formula; symmetry; theory; range-separation parameter μ [Å⁻¹]
Tl5Cs2Br7; R-3m, no. 166; a fit to the RPA's screening (on r2SCAN's bands); 1.18
NaCl-type AgI; -; a fit to the RPA's screening (on r2SCAN's bands); 1.26
Al2BeS4; Fd-3m, no. 227; a fit to the RPA's screening (on r2SCAN's bands); 1.33
Al7MgP7Te; Pmc21, no. 26; a fit to the RPA's screening (on r2SCAN's bands); 1.19